First-principles data

1. TaNb2Se6H3 (Cm): DSH computed smallest direct gap 2.435 eV
2. ordered Zn0.5Cd0.5Ti2O5 (Amm2): DFT (r2SCAN) ε_s 11.6